theta-Al2O3 (C2/m), Hf on Al's site next to a vacancy of O, charge 0, spin 1/2, on the Al site with 6 O at a mean 1.93 Å and the O site with 3 Al at a mean 1.79 Å, about Cs symmetry, nucleus: Al with 4 O at 1.74 to 1.80 Å, 5.07 Å from the atom with the most spin, mean of 2 alike; r2SCAN on HSE06 geometries; e²qQ/h of ²⁷Al: 5.13 MHz; spin-up minus spin-down electron count in the atom's Voronoi cell: 0.004 electrons
wurtzite AlN (P63mc), Ru on Al's site, charge 0, spin 1/2, about C1 symmetry, nucleus: Al with 4 N at 1.88 to 1.91 Å, 3.21 Å from the atom with the most spin; r2SCAN on HSE06 geometries; e²qQ/h of ²⁷Al: 3.01 MHz; spin-up minus spin-down electron count in the atom's Voronoi cell: 0.004 electrons